First-principles data

According to optB86b-vdW, the ferroelectric LiNbO3(11-20) surface (d_slab = 7.6 Å) has an electron affinity of 4.6 eV. As measured, LiNbO3 (R3c) has an electron affinity of 1.5 eV.